DFT results

r2SCAN predicts that the (100) surface plane of AlCu17P9 [I-4m2] has a surface energy of 0.96 J/m2.

r2SCAN gives Sn4Ga5Ti15 [Cmcm] a shear modulus of 74 GPa and a Young's modulus of 183 GPa.

r2SCANh gives U2Tl7NaO10 [P1] a density of 8.97 g/cm³.

r2SCAN gives Zr3O4 [I-4m2] a formation energy of -2.98 eV/atom.

r2SCAN+rVV10 predicts that AgBa2Li2AsTe2 [P6_3mc] has a bulk modulus of 37 GPa.

r2SCAN predicts that the (210) surface plane of ordered Mg0.75Zn0.25O [Pm-3m] has a surface energy of 1.68 J/m2.

r2SCAN predicts that Al2Au2Fe [I4/mmm] has a shear modulus of 51 GPa and a Young's modulus of 137 GPa.

r2SCAN+D4 gives Bi20Se3 [R-3m] a volume of 34.3 Å³/atom.

r2SCAN predicts that PdBi3 [R-3m] has a volume of 29.9 Å³/atom.

r2SCAN+U gives CrNaCs2F6 [Fm-3m] a mean surface energy of the equilibrium shape of 0.41 J/m², a share of the equilibrium shape on its main form of face of 51 %, a flatness of the equilibrium shape of 1, an elongation of the equilibrium shape of 1, a sphericity of the equilibrium shape of 0.95 and a formation energy of a 5 nm particle of -3.079 eV per atom.

HSE06 gives ilmenite NaSbO3 [R-3] a computed least direct gap of 4.86 eV and a computed band gap with spin-orbit coupling of 4.69 eV. Measurements on it find a band gap of 3.6 eV (ilmenite).

HSE06 gives ZrSc2Y2GdO12 [Cm] a computed band gap of 5.09 eV.

r2SCAN+rVV10 predicts that KInGe4Se10 [I-4] has a density of 3.57 g/cm³, an energy above competing phases of 40 meV/atom and a cohesive energy of 3.38 eV/atom.

r2SCAN+U+rVV10 predicts that Cu5Ga5O10N2 [P2/m] has a bulk modulus of 48 GPa.

r2SCAN predicts that Ag3As2O7 [P2_1/c] has a largest atomic moment of 0.26 μB, a magnetisation of 0.07 T, a size of the spin polarisation at Fermi level of 98 % and a lead of parallel spins over the best other order of 8 meV per magnetic atom.

HSE06 gives Ag15Li3IBr17 [P31m] a computed least direct gap of 1.78 eV.

HSE06 gives ThPd2Se2 [P-3m1] a computed band gap of 0.64 eV.

r2SCAN predicts that the (101) surface plane of CuBa10B5N12 [I-42m] (remark: may be polar) has a surface energy of 0.66 J/m2.

r2SCAN predicts that C15 TaCo2 [Fd-3m] has a largest atomic moment of 1.52 μB, a magnetisation of 0.95 T, a size of the spin polarisation at Fermi level of 28 % and a lead of parallel spins over the best other order of 35.1 meV per magnetic atom.

r2SCAN, from the elastic constants gives TiV2O7 [Pa-3] a longitudinal sound speed of a polycrystal of 6.59 km/s, a shear sound speed of a polycrystal of 3.75 km/s and a Debye temperature from the elastic constants of 493 K.

r2SCAN gives Na2Ti4O9 [P-3c1] a bulk modulus of 112 GPa.

r2SCANh gives MoTa6PdLa8O32 [P1] (element: H) a mean binding energy of H in the voids of 1.21 eV, a swelling on filling with H of 0.9 %, a H atoms taken up per formula unit of 1 and a computed band gap once filled with H of 1.35 eV.

r2SCAN+rVV10 gives BaO [P-6m2] a net magnetic moment of 0.00 μB/atom.

r2SCAN predicts that Ni2GeSb [Pmma] has a volume of 15.4 Å³/atom.